First-principles data

formula & symmetry & system & theory & remark & result \\
\hline
CdSe$_{3}$Sr$_{2}$ & #71 & - & r2SCAN0 & - & volume 28.0 Å³ per atom \\
Ag$_{2}$PdY$_{3}$ & #164 & - & GGA-PBEsol & - & phonon-limited resistivity at 300 K 21.0 μΩ cm \\
F$_{9}$LuSc$_{2}$ & #148 & - & PET-MAD-S 1.6 (machine-learned potential) & - & volume 12.6 Å³ per atom \\
Al$_{2}$GaInSb$_{4}$ & #38 & - & LDA & - & volume 29.4 Å³ per atom \\
AgCo$_{2}$Hf & #123 & - & PBEsol+DMFT & - & largest lasting moment of a d shell in the paramagnet 0.397 μB; largest instantaneous moment of a d shell 1.437 μB; mass enhancement of the quasiparticles 1.755 \\
C$_{4}$SiTi$_{2}$V & #156 & - & HSE & - & formation energy -0.16 eV per atom \\
VCu2Pd & I4/mmm & - & GGA-PBEsol & - & bulk modulus 191 GPa \\
LaZnInGa2 & Imm2 & - & HSE & - & calculated band gap 0.00 eV \\
AlCa$_{2}$Si & #38 & - & optB88-vdW & - & formation energy -0.51 eV per atom \\
AsGaGe & #166 & - & r2SCAN+SOC & - & formation energy -0.22 eV per atom \\
PdV & #51 & +1.5% uniaxial strain along [100], other dimensions held & MACE-MPA-0 (machine-learned potential) & - & energy relative to the unstrained cell 2.558 meV/atom; uniaxial stress, positive in tension 3.736 GPa \\
As$_{2}$CaO$_{6}$ & #162 & - & GGA-PBEsol & without LO-TO splitting & highest zone-center phonon 727 cm⁻¹ \\